First-principles data

1. otherwise H-passivated (110) surface of Si, band of the bend of SiH bonded to Ge and two Si (2 modes per cell) at the reacting site before the step GeH3* → GeH* + H2(g) (at two bonded surface atoms (Ge-GeH3 and Ge-H)), A_cell = 1.3 nm²: DFT (PBEsol) intensity-weighted harmonic frequency ΣI_iω_i/ΣI_i 590 cm^-1